With DFT-PBEsol, we obtain for wolframite-type manganese molybdate (remark: not the ground state) a net magnetization of 0.83 μ_B/atom.